1. (O2)_i in low-density a-InGaZnO4 (ρ = 5.53 g cm⁻³), at a site beside a void where it rests at charge 0 as a triplet O2 molecule, with O bonded to no metal, and O bonded to no metal: HISS (remark: a learned potential made the glass; not checked against measurements, and a related check on crystals missed; one site in one model; includes a lasting rearrangement of the glass) transition level ε(0/-) measured down from the CBM 0.91 eV, transition level ε(-/2-) measured down from the CBM 0.92 eV
2. L21 Ni2TiSn, r2SCAN structure: r²SCAN with spin–orbit coupling + Boltzmann transport with a constant relaxation time (remark: the same calculation in r2SCAN missed its lab check on Hall coefficients for a constant mean free path; the lattice has imaginary phonons at 295 K in one or more functionals) weak-field ordinary Hall coefficient at 295 K 1.82 ×10⁻¹⁰ m³/C